crystal, space group, system, method, remark, result
the gas-phase dissociative ionization e⁻ + CH3CF3 → CF3 + CH3⁺ + 2 e⁻, -, "parent molecule: 1,1,1-trifluoroethane", PBE0-D3(BJ)//ωB97X-D3(BJ), -, thermochemical threshold Eth(0 K) 14.21 eV
"pseudomorphic W/ML-WS₂, where ML denotes a single layer of WS₂", -, 2 ML, r2SCAN+rVV10, -, "work function 4.08 eV; d_min between first-ML atoms and substrate S 2.54 Å; Bader charge per atom in the first layer 0.22 e; abs(ms) per atom in the topmost layer, Hirshfeld partitioning 0.00 Bohr magnetons; top-layer d-band center, εd − EF 0.26 eV"
Au vacancy on Au-terminated fluorite AuAl2(100), -, "ideal bulk truncation, energetically most favorable termination", RPBE, the same calculation in r2SCAN missed its lab check on pure metals' adatoms; its lowest form is 2 × Au vacancy plus Au on Al's site plus Al adatom; a lower path may exist; this ideal face wouldn't be stable in equilibrium, migration energy 0.64 eV; Q (E_f + Em) for the stoichiometric crystal at 300 °C 0.95 eV; saddle-point energy relative to the unreconstructed defect 0.57 eV
beta-Si3N4, P63/m, "P on Si's site, charge -1, P relaxed off the site, like an interstitial beside a vacancy, no free-carrier scattering, averaged over directions", HSE06 (partly with r2SCAN force constants) + T-matrix and Boltzmann transport, the same calculation in r2SCAN missed its lab check on dopants that give free carriers; the defect's scattering is probably a little low; this method makes the pure crystal's conductivity far too high, "lattice thermal conductivity κL (300 K, 1e17 defects/cm³) 204 W/(m·K); lattice component of the thermal conductivity at room temperature with 1 × 10¹⁸ defects per cm³ 202 W/(m·K); phononic thermal conductivity at room temperature with 1 × 10¹⁹ defects per cubic centimetre 182 W/(m·K); 300 K lattice thermal conductivity at a defect density of 1E20 cm-3 113 W/(m·K); κph (T = 300 K, n_def = 1 × 10²¹ cm⁻³) 45.7 W/(m·K)"
the gas-phase reaction CH3C(CH2)NC(CH3)NCCH2 → CH3C(CH2)NCCH3 + CH2CN, -, -, optB88-vdW//PBE0-D3(BJ), not checked against measurements, molar reaction enthalpy at 298 K 232.4 kJ/mol
SeZn, "F4̄3m, No. 216", (111) intrinsic stacking fault, HSE06 on r2SCAN geometries, -, "potential energy offset for electrons across the fault, cation-face side minus anion-face side 0.017 eV"
neutral Mg atom interacting with a neutral As atom in vacuum, -, "collision treated classically, repulsive wall only, lowest state found, as a function of relative translational energy", scalar-relativistic ωB97M-V, not checked against measurements, transport cross section at 100 eV 3.08 Å²; transport cross section at 300 eV 1.79 Å²; transport cross section at 1000 eV 0.885 Å²; transport cross section at 3000 eV 0.404 Å²
bare Si(001)-2×1 surface with one Sn atom occupying the closest equivalent top-layer position that has no bond to the site, -, "reaction SiH2Cl2(g) → SiHCl2* + H* (dissociative adsorption) at the two atoms of one dimer (bare Si and bare Si), A = 2.36 nm² per surface cell", HSE06-D3(BJ)//r2SCAN+rVV10, not checked against measurements, "adsorption energy before reaction, E(adsorbed) − E(separated) -0.68 eV; product energy referenced to the separated reactants -2.48 eV"